First-principles data

Within HSE06 on r²SCAN geometries, an O atom (bonded to 3 In; 2.62 Å from the defect) at interstitial H (charge -1; as H on metal; nearest metals In at 1.8 Å, Zn at 2.0 Å, In at 2.2 Å, In at 2.7 Å and Zn at 2.8 Å) in a-InGaZnO$_{4}$ (remark: such values missed their lab check; a learned potential made the glass; usually not the lowest form at this charge) is found to have a quadrupole coupling C_Q of ¹⁷O of 3.88 MHz.